A neutral Ge-on-Sb antisite in Sr5Ge2Sb (space group Fmmm) (32-atom cell) was studied in r2SCAN meta-GGA, where its density of states within about 0.4 eV of the Fermi level equals 0.287 states/eV per atom.
tetragonal Y2ScZn (space group P4mm) was studied in N12, where its density of states within about 0.4 eV of the Fermi level equals 1.299 states/eV per atom.
rhombohedral Zr4NbCN4 (space group R-3m) was studied in TM, where its density of states within about 0.4 eV of the Fermi level equals 0.327 states/eV per atom.
Within r2SCAN+rVV10, a neutral N vacancy (V_N) in tetragonal La2MnAuN (space group P4/mmm) (periodic cell with 30 atoms) is found to have a density of states within about 0.4 eV of the Fermi level of 0.678 states/eV per atom, a spin polarisation near the Fermi level of -11.50 %, a net spin moment of the cell of 22.84 μB and a largest spin moment on one atom of 3.771 μB.
Within DFT (PBEsol), BaIrPtGa2 (space group P4/nmm) is found to have a density of states within about 0.4 eV of the Fermi level of 0.453 states/eV per atom.
Within DFT-LDA, an As substitutional on Si (As_Si) in tetragonal CeMo2CSi2 (space group P4/mmm) (1 in every 8 substituted) is found to have a density of states within about 0.4 eV of the Fermi level of 1.471 states/eV per atom.
A neutral Pt vacancy (V_Pt) (next to 3 Ag and 9 Pt) in rhombohedral Pt4Ag (space group R-3m) (periodic cell with 35 atoms) was studied in r2SCAN meta-GGA, where its density of states within about 0.4 eV of the Fermi level equals 1.124 states/eV per atom.
A neutral Fe vacancy (V_Fe) in cubic FeZrF6 (space group Fm-3m) (periodic cell with 32 atoms) was studied in r2SCAN+rVV10 (remark: doubtful: the run may have ended in a false, metastable or unconverged electronic or spin state), where its density of states within about 0.4 eV of the Fermi level equals 0.277 states/eV per atom and its spin polarisation near the Fermi level equals -100 %.
A Zr substitutional on vanadium (Zr_V) in orthorhombic TaV2Ge6 (space group C222) (1 in every 8 substituted) was studied in r2SCAN meta-GGA, where its density of states within about 0.4 eV of the Fermi level equals 0.409 states/eV per atom.
A Sc substitutional on Ti (Sc_Ti) in tetragonal TiRuPtAl (space group P4mm) (1 in every 8 substituted) was studied in r2SCAN+SOC, where its density of states within about 0.4 eV of the Fermi level equals 0.428 states/eV per atom.
Within DFT (PBEsol), orthorhombic YPt2Si (space group Pnma) is found to have a density of states within about 0.4 eV of the Fermi level of 0.374 states/eV per atom.
Within r2SCAN meta-GGA, orthorhombic Sc4AuGa3 (space group Pmm2) is found to have a density of states within about 0.4 eV of the Fermi level of 0.725 states/eV per atom.
Within DFT (PBEsol), tetragonal Nb3Rh (space group P4/mmm) is found to have a density of states within about 0.4 eV of the Fermi level of 0.892 states/eV per atom.
orthorhombic TiNi4Cu3 (space group Fmmm) was studied in DFT-LDA, where its density of states within about 0.4 eV of the Fermi level equals 0.627 states/eV per atom.
A neutral Pt-on-Ta antisite (Pt_Ta) in orthorhombic TaMoCo4Pt2 (space group Amm2) (periodic cell with 32 atoms) was studied in r2SCAN+rVV10, where its density of states within about 0.4 eV of the Fermi level equals 0.624 states/eV per atom, its spin polarisation near the Fermi level equals -0.61 %, its net spin moment of the cell equals 19.61 μB and its largest spin moment on one atom equals 1.636 μB.
Within HSE06 hybrid DFT, trigonal Cr3N (space group P312) is found to have a density of states within about 0.4 eV of the Fermi level of 0.654 states/eV per atom.